First-principles data

SrZnAs2 in I4/mmm by r²SCAN → 450 nm reflectance 29 %, 550 nm reflectance 21 %, 633 nm reflectance 29 %, 650 nm reflectance 35 %